{"compound": "GaAs(100)-(2×2), ending in As-S pairs", "system": "recoil ejection of As from the surface, kick along the outward normal to the As atom, which has 2 As-Ga and 1 As-S bonds to the surface and is outermost, 1.28 nm² cell at 0 K", "method": "RPBE on r2SCAN geometries", "remark": "not checked against measurements", "energy required to fully detach neutral As without re-optimisation of any atomic positions [eV]": 4.43}
{"compound": "(101)-oriented alpha-cristobalite SiO2 with 4.9 Q3 Si-OH surface sites per nm²", "system": "band of the wag of CH2 bonded to C and N (mixed with the twist of CH2 bonded to C and N; 2 modes per cell) at the reacting site after the step O-SiMe3* + SiH2(NEt2)2 → O-SiH2(NEt2)* + SiMe3(NEt2) (earlier: SiMe3(NMe2) binds at O-H and loses NMe2 as HNMe2), A_cell = 1.6 nm²", "method": "rev-vdW-DF2", "remark": "not checked against measurements; the product may have lower forms", "infrared intensity per cell for polarization perpendicular to the surface [km/mol]": 4.8}
{"compound": "diamond cubic Si", "space_group": "Fd-3m", "system": "Au on Si's site next to interstitial Cr, charge 0, spin 3/2, about C3v symmetry, nucleus: Si with 3 Si at 2.35 to 2.36 Å, 1 Au at 2.50 Å and 1 Cr at 2.69 Å, 2.69 Å from the atom with the most spin, mean of 3 alike", "method": "PBEsol on HSE06 geometries", "remark": "may be spin-contaminated; sensitive to the k-mesh", "net unpaired spin inside the atomic Voronoi polyhedron [electrons]": -0.037}
{"compound": "NH2 on unpassivated amorphous HfO2", "system": "0.84 intact molecules per nm²", "method": "HSE06-D3//r2SCAN+rVV10", "remark": "not checked against measurements; one small patch, and a learned potential made the glass", "adsorbate binding energy Eb (more negative = stronger binding) [eV]": -1.67}
{"compound": "Pca2_1 Hf0.5Zr0.5O2:La with 6.25% La on the cation sublattice and 1.56% compensating plus 3.12% uncompensated V_O on the O sublattice", "system": "fully relaxed, one Hf15Zr15La2O61 SQS, uniform shift-across (SA) switching path through Pbcm, O passing through the cation planes", "method": "r2SCAN", "remark": "the same calculation in r2SCAN+rVV10 missed its lab check; real films switch at far lower fields", "intrinsic switching field from the maximum slope of the energy path, forward [MV/cm]": 16.9, "intrinsic coercive field from max. dE/dP along the path, backward switching [MV/cm]": 15.3}
{"compound": "theta-Al2O3", "space_group": "C2/m", "system": "Si on Al's site next to interstitial H, charge +1, spin 1/2, on the Al site with 4 O at a mean 1.77 Å, about C1 symmetry, nucleus: Al with 6 O at 1.86 to 1.99 Å, 4.0 Å from the atom with the most spin", "method": "DD-PBE0 on HSE06 geometries", "remark": "this charge is never the stable one", "aluminum-27 nuclear quadrupole coupling eQV_zz/h [MHz]": 3.63, "net unpaired spin inside the atomic Voronoi polyhedron [electrons]": 0.006}
{"compound": "exchange reaction NbHF4(g) + SiH4(g) → NbH2F3(g) + SiH3F(g)", "method": "ωB97X-D3(BJ)", "ΔrS(298 K, 1 bar) [J/(mol K)]": 13.9, "zero-point energy correction to the reaction enthalpy [kJ/mol]": 3.0}
{"compound": "transition-state structure for C diffusing into RuAl(110) (Al/Ru termination)", "system": "θ_C = 1.3 atoms/nm², between the lowest energy minima in the depth ranges 0–2.15 Å and 2.15–4.3 Å", "method": "rev-vdW-DF2", "vertical position of C above the clean surface's outermost atoms [Å]": -2.81, "shortest C–Ru distance [Å]": 1.83, "shortest C–Al distance [Å]": 1.89, "net Bader charge of C [e]": -1.15}
{"compound": "C at a subsurface interstitial site of Al-terminated NiAl(100)", "system": "C areal density 1.5 nm⁻², energetically preferred site in the top 2.15 Å of the solid", "method": "r2SCAN+rVV10 on rescaled rev-vdW-DF2 geometries", "remark": "the same calculation in rev-vdW-DF2 missed its lab check on pure metals; the clean slab may be magnetic; a host atom moved far off its site; metastable, as a structure with a displaced host atom lies lower", "C incorporation energy referenced to gaseous CH4 minus 2 H2 (negative means exothermic) [eV]": 3.62}
{"compound": "amorphous-phase In2O3", "system": "In atom (bonded to 7 O; to 6 O without the defect; 2.59 Å from the defect) at interstitial H (charge -1; as a hydroxyl; nearest metals In at 2.6 Å, In at 2.7 Å, In at 2.7 Å, In at 2.9 Å and In at 2.9 Å)", "method": "r2SCAN", "remark": "such values missed their lab check, which had only other elements; a learned potential made the glass; metals trap two of the electrons, and in HSE06 such forms are almost never as stable as charge +1; includes a lasting rearrangement of the glass", "C_Q(¹¹⁵In) [MHz]": 185, "asymmetry parameter of the nuclear quadrupole interaction": 0.54}
{"compound": "TS3 structure on the Ti–O cleavage pathway of TiF3-OTi(OH)3 (a molecular model of TiO2) reacting with HF in water", "system": "3 further explicit waters, etchant at 1 mol/L, a path on which the metal first binds the new group; at this point: Ti-O breaks", "method": "B3LYP-D4/C-PCM", "Ti–O distance to the leaving group [Å]": 2.992, "unsigned wavenumber of the imaginary mode [cm-1]": 87}
{"compound": "bilayer of boron phosphide on WSSe (Se-W-S from the bottom) in AbA Bc stacking", "system": "site letters run upward, cations lowercase and anions uppercase, layers constrained to equal in-plane lattice constants", "method": "optB86b-vdW", "remark": "not checked against measurements", "valence-band maximum (VBM) vs. vacuum above the slab [eV]": -5.331, "CB edge position vs. top vacuum level [eV]": -4.456}
{"compound": "Ta(NH2)Cp(CO)2 adsorbed on N-terminated ε-TaN(10-11)", "method": "RPBE//rev-vdW-DF2", "remark": "the same calculation in rev-vdW-DF2 missed its lab check", "formation energy w.r.t. Ta(s) + CH4(g) + H2O(g) + NH3(g) + H2(g) [eV]": 6.99}
{"compound": "an As vacancy with added F near the interface of Al2O3 on Ga-terminated GaAs(001)", "system": "1.7 Å into the GaAs from interface 1, the upper cation-terminated (001) face of GaAs against Al2O3", "method": "r2SCAN", "remark": "one site in one model; the defect moves or rebonds away from this site; includes a wider rearrangement of the stack; a lower state of another sort isn't counted; not checked against measurements", "F binding energy at fixed charge state q = +1 (free-atom reference, positive = bound) [eV]": 4.34}
{"compound": "polar orthorhombic (Pca21) ZrO2 with N on 3.12% of the anion sites and Cl on 3.12% of the anion sites", "system": "stress-free, Zr32O60N2Cl2 cell", "method": "HSE06", "remark": "not checked against measurements", "Hill-averaged bulk modulus [GPa]": 193, "GH [GPa]": 102}
{"compound": "amorphous In-Zn oxide (In:Zn = 1:3)", "system": "O atom (bonded to 1 In and 3 Zn; 3.50 Å from the defect) at interstitial H (charge +1; as a hydroxyl; nearest metals Zn at 2.4 Å, Zn at 2.5 Å, Zn at 2.7 Å, In at 2.8 Å and Zn at 3.0 Å)", "method": "r2SCAN", "remark": "such values missed their lab check; a learned potential made the glass", "¹⁷O NMR quadrupolar coupling parameter C_Q [MHz]": -1.71, "asymmetry parameter of the nuclear quadrupole interaction": 0.36}
{"compound": "a shorted capacitor of polar (Pca21) ZrO2 (001) between Ti-ended TiN(111) electrodes", "system": "8 cation planes thick, rock-salt TiN strained to fit the film, abrupt single-domain model, polarization counted from cubic fluorite, with 1 O added for each outermost cation at its top interface, at the top electrode", "method": "PBEsol with a finer k-mesh on r2SCAN+rVV10 geometries", "remark": "the same calculation in r2SCAN+rVV10 missed its lab check; includes any change in the interface's bonding", "n-type Schottky barrier for P away from the electrode relative to P toward it [eV]": 0.11}
{"compound": "vacant O site near the interface of the Hf0.5Zr0.5O2/SiO2 stack on the (001) face of Si", "system": "lower Si(001)/a-SiO2 interface (interface 4), 2.2 Å into the a-SiO2, site bonded to 2 Si", "method": "HSE06", "remark": "one site in one model", "total spin moment in charge state 0 [μ_B]": 0.00, "closest Si–Si distance across the vacancy at charge 0 [Å]": 2.39}
{"compound": "C", "space_group": "Fd-3m", "system": "W on C's site, net spin 0 μB at charge +2 and 1 μB at charge +1", "method": "DD-r2SCAN + one-dimensional multiphonon theory with HSE06 coupling", "remark": "such values missed their lab check badly, and real capture can be far faster", "hole-capture cross section of the +1 charge state at room temperature, direct multiphonon process [cm²]": 3.5e-23}
{"compound": "HCOOH* + F* → HCOO* + HF* on Ir(211) predosed to 12.8 F per nm²", "system": "lateral cell area: 1.09 nm²", "method": "rev-vdW-DF2", "remark": "this method missed its lab check on clean surfaces' barriers; the layer rearranges into a higher form than its reference, and a lower one may exist; it binds differently on the clean surface; the clean surface's value is doubtful", "ΔΔE_TS (covered − clean, each vs. gas phase) [eV]": 1.80}
{"compound": "gas-phase dissociative ionization e⁻ + WCl5(NHtBu) → WCl5 + NHtBu⁺ (rearranged) + 2 e⁻", "method": "r2SCAN-D4//ωB97X-D3(BJ)", "remark": "not checked against measurements", "0 K thermochemical threshold energy [eV]": 7.28}
{"compound": "AlSb", "system": "antimony-site oxygen, 1E20 defects/cm3 of charge +1, O relaxes away from the ideal site, phonon scattering by carriers not included", "method": "PBEsol (partly with r2SCAN force constants) + T-matrix and Boltzmann transport", "remark": "the same calculation in r2SCAN missed its lab check on dopants that give free carriers; the defect's scattering is probably a little low", "mean phonon scattering rate at 0.5 THz due solely to defect-induced IFC changes [ns⁻¹]": 0.73, "mean phonon scattering rate at 1 THz due solely to defect-induced IFC changes [ns⁻¹]": 57, "mean phonon scattering rate at 1.5 THz due solely to defect-induced IFC changes [ns⁻¹]": 98, "mean phonon scattering rate at 2 THz due solely to defect-induced IFC changes [ns⁻¹]": 110, "mean phonon scattering rate at 3 THz due solely to defect-induced IFC changes [ns⁻¹]": 160}
{"compound": "CH3CH2C* → CH3CHC* + H* on the Al-terminated D0₂₃ ZrAl3(110) surface", "method": "rev-vdW-DF2", "breaking C-H bond distance at the TS [Å]": 1.60, "magnitude of the imaginary frequency at the transition state in the rigid-slab approximation [cm-1]": 563, "net adsorbate charge at the transition state from Bader analysis [e]": -2.13, "zero-point energy contribution to the forward activation barrier [eV]": -0.16}
{"compound": "ZnSe", "system": "zinc-site tin, M_tot = 1 μ_B at q = +1, M_tot = 0 μ_B at q = 0", "method": "DD-r2SCAN", "remark": "such barriers missed their lab check, and real ones can be far lower", "activation barrier for capture of an electron at charge +1, Marcus model [eV]": 0.30, "Eb,p (classical, CC diagram, q = 0 before capture) [eV]": 1.29, "Marcus barrier for hole capture in charge state 0 [eV]": 0.88}